When Mn₁₆GeSi₁₅O₄₈ in P1 is calculated with r2SCAN+U, the ΔH_f is -2.66 eV per atom.
We ran r2SCAN+rVV10 on LaSeS in P2₁/c and found that its shear elastic modulus is 42 GPa and its Young's modulus (Y) is 105 GPa.
When a neutral Cd vacancy in CdBe4Te5 in I-4m2 (Cd-rich) is calculated with r2SCAN+rVV10, the formation enthalpy is 1.61 eV.
When the point defect Naᵢ in Ag₂GeTe₂S in Cmc2₁ is calculated with the study of a defect in DD-RSH-CAM (with r2SCAN+rVV10's lattice and size correction), the donor level below the CBM (DD-RSH-CAM) is 0.48 eV, the defect acceptor ionization energy E_A − E_V from DD-RSH-CAM is 0.41 eV and the deepest defect level from the nearest band edge (DD-RSH-CAM) is 0.41 eV.
We ran DFT-r2SCAN on W₄Cu₃LiO₁₆ in P1 and found that its volume per atom is 11.1 A^3/atom.
We ran r2SCAN+rVV10 on the (001) face of LiGeSbSe₃ in P2₁ and found that its IE (semilocal DFT) is 4.72 eV and its E_vac − E_CBM (semilocal DFT) is 4.25 eV.
We ran DFT-r2SCAN on the (100) surface of Ge11CN16 in Pm and found that its specific surface energy is 1.19 J/m².
When Ag8Ga7SbO16 in R-3m is calculated with DFT-HSE06, the crystal density is 7.10 g/cm^3 and the decomposition energy (negative if stable) is 118 meV per atom.
When Ga₄CdSb₄Se in R3m is calculated with r2SCAN+rVV10, the volume per atom is 28.4 A^3/atom.
We ran r2SCANh on Sn₇Be₈TiAs₁₆ in I4̄ and found that its calculated band gap is 1.30 eV.
We ran r2SCAN+rVV10 on CdMg₂TeSe₂ in P3m1 and found that its shear elastic modulus is 15 GPa and its Young's modulus (Y) is 41 GPa.
We ran DFT (LDA) on the (11-20) surface of Li2Mg2Cu in R-3m and found that its electron work function is 3.85 eV.